Computed values

formula, space group, method, average volume per atom [Å^3/atom]
AgBa₂C, C2, r2SCAN meta-GGA, 35.1